First-principles data

Formula; Symmetry; System; Functional; Remark; Result; expt.
chlorine interstitial in melt-quenched amorphous InGaZnO4 (270 K/ps); -; at a site where it rests at charge -1 as a chloride ion, with Cl bonded to Zn at 2.27 Å, Zn at 2.31 Å, Zn at 2.80 Å, Fermi level at the conduction band minimum, against ½Cl2; DFT (r2SCAN); "a learned potential made the glass; not checked against measurements; one site in one model"; formation energy of the defect in the -1 charge state -0.96 eV; -
hydroxylated h-La2O3(0001) (rearranged, surface OH) after OH → F substitution at 0.8 nm⁻²; -; 1.20 nm² cell; r²SCAN+rVV10; -; shift of the vacuum level from the unmodified surface, relative to the potential deep in the slab 0.04 eV; -
isolated neutral Sc–Ba atom pair; -; lowest electronic state found, spin-unrestricted; scalar-relativistic r²SCAN; -; "⟨S²⟩ at 0.6 Å 3.76; ⟨S²⟩ at 0.7 Å 0.75; ⟨S²⟩ at 0.8 Å 0.75; ⟨S²⟩ at 0.9 Å 0.76; ⟨S²⟩ at 1 Å 3.76; ⟨S²⟩ at 1.1 Å 3.76"; -
the gas-phase reaction BHI2 → BI2 + H; -; -; a collision-limit estimate on r²SCAN-D4//PBE0-D3(BJ); not checked against measurements; "upper bound on log10(k∞/s⁻¹) at 200 °C -27.4; upper bound on log10(k∞/s⁻¹) at 300 °C -19.7; upper bound on log10(k∞/s⁻¹) at 400 °C -14.3"; -
gas-phase dissociation LaMe3 → LaMe2 + CH3; -; -; PBE0-D3(BJ)//ωB97X-D3(BJ); not checked against measurements; BDE(0 K) 2.64 eV; -
initially bare rutile SnO2(110), after adsorbing 2.3 HCl per nm²; -; 1.29 nm² cell; r²SCAN+rVV10; sensitive to the slab's thickness; broken backbonds per supercell 0.0; -
Si; -; C in an interstitial position adjacent to H in an interstitial position, charge +1, Cs symmetry, local vibrational mode: the highest of 7, mainly a stretch of C-H; DFT (r2SCAN); -; "KE(defect H)/KE(mode) 0.93; KE(defect C)/KE(mode) 0.07; tilt of the defect H atom's oscillation direction away from ⟨110⟩ 3 degrees"; -
wz-AlN:Ca,Zr with 16.7% Ca and 16.7% Zr as percentages of all cation sites; -; (0001) film at +3% biaxial strain, one quasi-random Al32Ca8Zr8N48 cell; DFT (r2SCAN); the same calculation in r2SCAN+rVV10 missed its lab check; squared thickness-mode coupling factor k_t² 21.0 %; -
Ag in place of one Al atom in the top plane of the Al-terminated γ-TiAl(110) surface; -; indices of the four-atom cell; rev-vdW-DF2; -; "Ag height above the topmost atoms of the clean surface 0.11 Å; off-centre displacement of the silver atom 0.11 Å; distance between Ag and the closest Al atom 2.81 Å; distance between Ag and the closest Ti atom 2.88 Å; Bader charge on Ag -0.83 e; maximum host-atom displacement Δr_max 0.04 Å"; -
zinc-blende CdS; F-43m; In on Cd's site; HSE06 + a hydrogenic model with r²SCAN's band mass; this method missed its lab check; "donor level (1+/0) above E_v 2.08 eV; donor level (1+/0) below E_c 0.03 eV"; CdS (P63mc): defect level below the conduction band = 34 meV, or 0.034 eV (for In, donor, cation site), defect level below the conduction band = 0.03 eV (for In, donor, Cd site)
Nb at the coincidence interface of Mo(110) with N-terminated TiN(111); -; one solute atom per 0.98 nm², matched at 14:13 surface cells, rotated by 0.8°, TiN strained by 0.2% and -2.7%; DFT (r2SCAN); "this method missed its lab check; an idealized interface, with no sites tried inside the TiN; the fracture surfaces are metastable"; "change in Griffith work of interfacial separation per solute atom (Rice-Wang, negative if embrittling), solute on the TiN fracture surface -1.52 eV; areal change in work of separation caused by the solute (negative if embrittling), solute on the TiN fracture surface -0.25 J/m2"; -
tetragonal (P42/nmc) ZrO2 with Al on 6.25% of the cation sites and compensating vacancies on 1.56% of the O sites; -; clamped to the polar phase's (111) plane at -3% biaxial strain, in its own lowest orientation, one quasi-random Zr30Al2O63 cell; DFT (PBEsol); "not checked against measurements; the tetragonal cell is distorted, and is tetragonal only on average"; orientationally averaged ε_∞ 5.35; -
O-vacancy defect near the interface of an amorphous Al2O3 film on amorphous In3GaZn2O8; -; 2.4 Å into the amorphous In3GaZn2O8 from interface 2, total charge 0, reaction: the O vacancy + H2 → 2 H on its cations; hybrid DFT (HSE06); "one path at one site in one model; not checked against measurements"; "E_TS − E_IS 1.52 eV; backward barrier 1.09 eV; reaction energy 0.44 eV"; -
rutile-phase TiO2 with 5 substitutional Hf on the Ti sublattice per 8-formula-unit supercell; -; one quasi-random cell, stress-free, space group Imm2, the ideal rutile cell's axes a ≤ b; DFT (PBEsol); "not checked against measurements; the cell is polar, so this may be a frozen ferroelectric's response; undoped rutile TiO2 comes out much too soft; includes local shifts around the defects"; P_ionic from formal oxidation states 10.4 μC/cm2; -
gas-phase reaction La(iPrCp)3 + HF → La(iPrCp)2F + iPrCpH; -; -; ωB97M-V//PBE0-D3(BJ); not checked against measurements; "heat of reaction at 298 K (ΔH, negative if exothermic) -8.5 kJ/mol; ΔG_rxn at 298 K and 1 bar -29 kJ/mol; ΔG_rxn at 500 K and 1 bar -44 kJ/mol; ΔG_rxn at 700 K and 1 bar -58 kJ/mol"; -
adsorbed BH on the (111) surface of copper; -; 0.9 nm² cell; RPBE//rev-vdW-DF2; -; "E_f per adsorbate at 1.1 nm⁻² (average, referenced to BH3(g) and H2(g)) -0.01 eV; E_f per adsorbate at 6.7 nm⁻² (average, referenced to BH3(g) and H2(g)) -0.75 eV; E_f per adsorbate at 11.1 nm⁻² (average, referenced to BH3(g) and H2(g)) -0.73 eV; E_f per adsorbate at 15.5 nm⁻² (average, referenced to BH3(g) and H2(g)) -0.66 eV; E_f per adsorbate at 18.9 nm⁻² (average, referenced to BH3(g) and H2(g)) -0.60 eV"; -
the gas-phase reaction Mo(CO)5(OH2) → Mo(CO)5 + H2O; -; -; CCSD(T)//PBE0-D3(BJ); -; bond dissociation energy at 298 K (as an enthalpy) 76.6 kJ/mol; -
O1 Zn1; -; Mn substitutional on Zn, net spin 3 μB at charge +2 and 4 μB at charge +1; HSE06 + one-dimensional multiphonon theory; such values missed their lab check badly, and real capture can be far faster; "direct multiphonon hole capture cross-section at 300 K, charge state +1 2e-20 cm²; direct multiphonon hole capture cross-section at 150 K, charge state +1 1.5e-22 cm²; direct multiphonon hole capture cross-section at 450 K, charge state +1 2.4e-19 cm²; hole capture coefficient C_p at 300 K by direct multiphonon capture, initial charge state +1 1.7e-13 cm³/s; E_a of the hole-capture cross-section σ_p(T) around 300 K (initial charge state q = +1) 0.18 eV"; -
β-Si3N4(0001) with a mixed termination of 6.0 NH and 6.0 Cl per nm²; -; etch step (*N)2(*NH)SiCl + H2O(g) → (*N)2(*NH)Si(OH) + HCl(g) (H2O replacing Cl), 1.50 nm² cell; rev-vdW-DF2//r²SCAN+rVV10; r2SCAN+rVV10 missed its lab check on barriers; "activation energy from the adsorbed state 1.25 eV; transition state energy E_TS referenced to the free reactants 1.10 eV; reverse activation energy relative to the adsorbed products 1.57 eV; maximum energy increase from any state to any later state along the reaction path, counting desorption 1.25 eV"; -
gas-phase DEA reaction Al(SiH3)Cl + e⁻ → Al(SiH3) + Cl⁻; -; -; ωB97M-V//ωB97X-D3(BJ); not checked against measurements; 0 K thermochemical limit for the reaction 0.12 eV; -
Nb2 Pd1 S6; C2/m; r2SCAN structure, axes b < c < a; DFT (PBEsol); "without dispersion, so weakly bound layers or chains may lie too far apart; it has a gap, or nearly one, in some functional, so may be no metal"; v_F (Fermi-surface average) 4.91 ×10⁵ m/s; -
Be; P63/mmc; (10-11) slab, 15.5 Å slab, relaxed in the 1×1 cell, cut between atomic planes 1.43 Å apart, for the Be atom 0.23 Å below the outermost atom; DFT (r2SCAN); -; "vertical shift from the bulk lattice site (positive towards the vacuum) 0.03 Å; in-plane displacement from the bulk position 0.07 Å; minimum Be-Be distance 2.152 Å"; -
4H-SiC; P63mc; Ag on Si's site, on the 2b site with 4 C neighbours at a mean 1.89 Å, in the growth that favours it most, with chemical potentials relative to the elements of 0 eV for Ag and -0.59 eV for Si; r²SCAN with HSE06 band edges; "not converged with the cell's size; not checked against measurements"; "formation energy in the 0 charge state with the Fermi level at the valence band maximum 6.19 eV; formation energy in the -1 charge state with the Fermi level at the valence band maximum 7.88 eV; formation energy in the -2 charge state with the Fermi level at the valence band maximum 10.12 eV; defect formation enthalpy with the Fermi energy at midgap 6.19 eV"; -
bare Rh(111); -; "C atom (bonded to 3 H and C; one of 2 alike) of intact adsorbed Ru(EtCp)2, coverage 1.01 per nm²"; RPBE ΔSCF on r²SCAN+rVV10 geometries; "its lab check passed, but had no case like this; partly dissociated, with a bond stretched by over 18%"; C 1s core-level binding energy relative to E_F (calibrated against one experimental peak) 284.35 eV; -
gas-phase dissociative electron attachment e⁻ + AsH2(NHtBu) → AsH(NHtBu) + H⁻; -; -; B2GP-PLYP-D3(BJ)//ωB97X-D3(BJ); not checked against measurements; 0 K thermochemical limit for the reaction 2.24 eV; -
Cl occupying the oxygen site in amorphous 4:2:3 In-Ga-Zn oxide; -; mean over sites; HISS; "a learned potential made the glass; not checked against measurements; some of its traps are shallow in r2SCAN, and may ionise in a larger cell"; transition level (1+/1−) below E_c -0.69 eV; -
reaction [Ti(OH)4(H2O)2] + H2PO2⁻ + H⁺ ⇌ [Ti(H2PO2)(OH)3(H2O)2] + H2O in aqueous solution; -; ligand, in any protonation state: hypophosphite; LC-ωPBE-D3(BJ)/SMD//B3LYP-D4 with no outer waters and a literature proton hydration energy; not checked against measurements, and ωB97M-V/SMD's mean absolute error on binding constants is 8.1 log units; log K value for the reaction at 25 °C 13.3; -
cubic In2O3; -; Mo substitutional on In, on the In site with 6 O neighbours at a mean 2.19 Å, net spin 1 μB at charge +2 and 2 μB at charge +1, in a metastable form at charge +2; HISS; "from an extrapolated curve; such barriers missed their lab check, and real ones can be far lower"; classical activation energy for electron capture at charge +2, from the CC diagram 0.00 eV; -
CF3⁻ + Sn DEA channel of gaseous Sn(CF3); -; -; B2GP-PLYP-D3(BJ)//ωB97X-D3(BJ); "not checked against measurements; an atom's spin-orbit lowering may be too small"; 0 K thermochemical limit for the reaction 0.61 eV; -
elementary step SiHF* + * → SiH* + F* on Ir(111); -; -; RPBE//rev-vdW-DF2; not checked against measurements; reaction energy with each species adsorbed separately 1.18 eV; -
gas-phase ion-pair formation e⁻ + BMe2(O2CH) → BMe2⁺ + O2CH⁻ + e⁻; -; -; CCSD(T)//ωB97X-D3(BJ); not checked against measurements; 0 K thermochemical limit for the reaction 8.31 eV; -
substitutional S on the Co site at the Σ3 (112)[1-10] symmetric tilt grain boundary in CoSi2 (fluorite structure); -; one solute atom per 1.04 nm²; DFT (r2SCAN); "not checked against measurements; the fracture surfaces are metastable"; "change in ideal work of separation per segregant atom, Rice-Wang thermodynamic model, segregant at its most favourable site on either fracture surface (negative if embrittling) -3.20 eV; W_sep(segregated) − W_sep(clean), solute at the lowest-energy site on either fracture surface -0.49 J/m2; segregation energy at the free surface for the solute in its preferred site on either fracture surface, zero at a substitutional site in bulk CoSi2 (negative = segregates) -3.74 eV"; -